We ran DFT-PBEsol on tetragonal NbCo₂Cu (space group P4/mmm) (lattice parameters set to NbCo₂Al values) and found that its basal-plane ρλ is 5.321 10⁻¹⁶ Ω m² and its product of resistivity and electron mean free path along the c direction is 6.410 10⁻¹⁶ Ω m².

We ran DFT-PBEsol on hexagonal palladium monosulfide (space group P6₃/mmc) and found that its basal-plane ρλ is 22.15 10⁻¹⁶ Ω m² and its product of resistivity and electron mean free path along the c direction is 8.545 10⁻¹⁶ Ω m².